First-principles data

With DD-RSH-CAM, we obtain for MgSiO3 [P63/mmc] a computed energy by which the lowest direct gap exceeds the band gap with the DD-RSH-CAM functional of 0.66 eV.

With DD-RSH-CAM with spin-orbit coupling, we obtain for Tl₂HgCd₃Te₅ [Pm, #6] a computed energy by which the lowest direct gap exceeds the band gap with the DD-RSH-CAM functional of 0.00 eV.

Calculations on Cs₄WS₅ [P2₁/m, #11] with DD-RSH-CAM with spin-orbit coupling yield a computed energy by which the lowest direct gap exceeds the band gap with the DD-RSH-CAM functional of 0.08 eV.

With DD-RSH-CAM with spin-orbit coupling, we obtain for Tl₂Cd₃Te₄ [P4̄m2, #115] a computed energy by which the lowest direct gap exceeds the band gap with the DD-RSH-CAM functional of 0.16 eV.

With DD-RSH-CAM with spin-orbit coupling, we obtain for Rb₃SeS₂ [Pbam, #55] a computed energy by which the lowest direct gap exceeds the band gap with the DD-RSH-CAM functional of 0.08 eV.

With DD-RSH-CAM, we obtain for AlPO4 [P42/mmc] a computed energy by which the lowest direct gap exceeds the band gap with the DD-RSH-CAM functional of 0.10 eV.

With DD-RSH-CAM with spin-orbit coupling, we obtain for alpha-Bi2O3 [P21/c] a computed energy by which the lowest direct gap exceeds the band gap with the DD-RSH-CAM functional of 0.18 eV.

Calculations on ScAl3B4O12 [C2] with DD-RSH-CAM yield a computed energy by which the lowest direct gap exceeds the band gap with the DD-RSH-CAM functional of 0.00 eV.

Calculations on AgSnF₅·H₂O [Pc, #7] with DD-RSH-CAM with spin-orbit coupling yield a computed energy by which the lowest direct gap exceeds the band gap with the DD-RSH-CAM functional of 0.04 eV.

Calculations on NbO(PO4) [P4/n] with DD-RSH-CAM with spin-orbit coupling yield a computed energy by which the lowest direct gap exceeds the band gap with the DD-RSH-CAM functional of 0.24 eV.

Calculations on InVO4 [P21/m] with DD-RSH-CAM with spin-orbit coupling yield a computed energy by which the lowest direct gap exceeds the band gap with the DD-RSH-CAM functional of 0.29 eV.

With DD-RSH-CAM with spin-orbit coupling, we obtain for ZnBe2Si3N6 [C2] a computed energy by which the lowest direct gap exceeds the band gap with the DD-RSH-CAM functional of 0.38 eV.

With DD-RSH-CAM, we obtain for Ca₂SiO₄ [Cm, #8] a computed energy by which the lowest direct gap exceeds the band gap with the DD-RSH-CAM functional of 0.03 eV.

With DD-RSH-CAM with spin-orbit coupling, we obtain for NbO₂F [Cmcm, #63] a computed energy by which the lowest direct gap exceeds the band gap with the DD-RSH-CAM functional of 0.00 eV.

With DD-RSH-CAM, we obtain for Mg₃Al₃N₅ [P1, #1] a computed energy by which the lowest direct gap exceeds the band gap with the DD-RSH-CAM functional of 0.04 eV.

With DD-RSH-CAM with spin-orbit coupling, we obtain for Li₃HTeO₅ [P1̄, #2] a computed energy by which the lowest direct gap exceeds the band gap with the DD-RSH-CAM functional of 0.04 eV.

Calculations on Ga₂O₃ [Fddd, #70] with DD-RSH-CAM with spin-orbit coupling yield a computed energy by which the lowest direct gap exceeds the band gap with the DD-RSH-CAM functional of 0.00 eV.

Calculations on LaMoN₃ [Ama2, #40] with DD-RSH-CAM with spin-orbit coupling yield a computed energy by which the lowest direct gap exceeds the band gap with the DD-RSH-CAM functional of 0.38 eV.

Calculations on BiOF [P2₁3, #198] with DD-RSH-CAM with spin-orbit coupling yield a computed energy by which the lowest direct gap exceeds the band gap with the DD-RSH-CAM functional of 0.02 eV.

With DD-RSH-CAM with spin-orbit coupling, we obtain for YAl(BO₃)₂ [P6₃/m, #176] a computed energy by which the lowest direct gap exceeds the band gap with the DD-RSH-CAM functional of 0.01 eV.

Calculations on BaZrSe2S [Pnma] with DD-RSH-CAM with spin-orbit coupling yield a computed energy by which the lowest direct gap exceeds the band gap with the DD-RSH-CAM functional of 0.00 eV.

With DD-RSH-CAM, we obtain for Ca3N2 [C2/m] a computed energy by which the lowest direct gap exceeds the band gap with the DD-RSH-CAM functional of 0.06 eV.

With DD-RSH-CAM with spin-orbit coupling, we obtain for tetragonal LiYO₂ a computed energy by which the lowest direct gap exceeds the band gap with the DD-RSH-CAM functional of 0.03 eV.

Calculations on Ga2TeSe2 [I41md] with DD-RSH-CAM with spin-orbit coupling yield a computed energy by which the lowest direct gap exceeds the band gap with the DD-RSH-CAM functional of 0.11 eV.

With DD-RSH-CAM with spin-orbit coupling, we obtain for Li₄As₂O₇ [P1̄, #2] a computed energy by which the lowest direct gap exceeds the band gap with the DD-RSH-CAM functional of 0.05 eV.

With DD-RSH-CAM with spin-orbit coupling, we obtain for MgGeO₃ [P6₃/mmc, #194] a computed energy by which the lowest direct gap exceeds the band gap with the DD-RSH-CAM functional of 0.43 eV.

Calculations on ZnSiN₂ [I4̄2d, #122] with DD-RSH-CAM with spin-orbit coupling yield a computed energy by which the lowest direct gap exceeds the band gap with the DD-RSH-CAM functional of 0.22 eV.

Calculations on Y₃O₃TeCl [R3m, #160] with DD-RSH-CAM with spin-orbit coupling yield a computed energy by which the lowest direct gap exceeds the band gap with the DD-RSH-CAM functional of 0.00 eV.

Calculations on perovskite BaZrS3 [Pnma] with DD-RSH-CAM with spin-orbit coupling yield a computed energy by which the lowest direct gap exceeds the band gap with the DD-RSH-CAM functional of 0.00 eV.

With DD-RSH-CAM with spin-orbit coupling, we obtain for ZrSnS₃ [Pnma, #62] a computed energy by which the lowest direct gap exceeds the band gap with the DD-RSH-CAM functional of 0.00 eV.

With DD-RSH-CAM with spin-orbit coupling, we obtain for Ba5(BO3)3Br [C2221] a computed energy by which the lowest direct gap exceeds the band gap with the DD-RSH-CAM functional of 0.08 eV.

Calculations on wurtzite MgSe [P63mc] with DD-RSH-CAM with spin-orbit coupling yield a computed energy by which the lowest direct gap exceeds the band gap with the DD-RSH-CAM functional of 0.00 eV.